NaMgF3 [Cmcm] by r2SCAN + spin-orbit coupling → band gap Eg including spin-orbit coupling (r2SCAN) 7.91 eV
orthorhombic HfO2 [Pbcn] by r2SCAN + spin-orbit coupling → band gap Eg including spin-orbit coupling (r2SCAN) 4.78 eV; vs experiment: HfO2 (monoclinic, P21/c): band gap 5.8 eV
TaTl3Po4 [I-43m] by r2SCAN + spin-orbit coupling → band gap Eg including spin-orbit coupling (r2SCAN) 0.77 eV
monoclinic AgAsO3 [C2/m] by r2SCAN + spin-orbit coupling → band gap Eg including spin-orbit coupling (r2SCAN) 0.84 eV